Calculated properties

Formula & Space group & System & Theory & Result \\
\hline
HfTiC$_2$ & #59 & +0.75% biaxial strain in the (010) plane & SevenNet-l3i5 (machine-learned potential) & strain energy E$_s$ 2.268 meV/atom; average in-plane stress (σ$_{xx}$ + σ$_{yy}$)/2 (tensile > 0) 4.169 GPa \\
Mg$_4$HfTiO$_8$ & #17 & +2.4% biaxial strain in the (001) plane, other dimensions held & DFT (PBEsol) & strain energy E$_s$ 11.99 meV/atom; average in-plane stress (σ$_{xx}$ + σ$_{yy}$)/2 (tensile > 0) 7.199 GPa \\
SnGe & R3m & +1% biaxial strain in the (0001) plane & GFN1-xTB (tight binding) & strain energy E$_s$ 1.686 meV/atom; average in-plane stress (σ$_{xx}$ + σ$_{yy}$)/2 (tensile > 0) 0.803 GPa \\
MnCoNi2 & Pmmm & +1.5% uniaxial strain along [010] & PET-OMat-S (machine-learned potential) & strain energy E$_s$ 0.965 meV/atom; σ (uniaxial, tension positive) 1.935 GPa \\
MgSnS$_2$ & - & two-dimensional crystal, +1% uniaxial strain along a shortest lattice vector & r2SCAN meta-GGA & strain energy E$_s$ 0.377 meV/atom; 2D uniaxial stress σ (positive in tension) 0.359 N/m \\
FeCrSi2 & P21 & +3% uniaxial strain along [100] & SevenNet-l3i5 (machine-learned potential) & strain energy E$_s$ 5.236 meV/atom; σ (uniaxial, tension positive) 4.768 GPa \\
cubic perovskite KZnF$_3$ & #221 & -0.8% uniaxial strain along [001] & r2SCAN meta-GGA & strain energy E$_s$ 0.309 meV/atom; σ (uniaxial, tension positive) -0.951 GPa \\
Ga$_2$AlPAs$_2$ & #119 & +3% biaxial strain in the (001) plane, other dimensions held & DFT (PBE) & strain energy E$_s$ 17.94 meV/atom; average in-plane stress (σ$_{xx}$ + σ$_{yy}$)/2 (tensile > 0) 4.071 GPa \\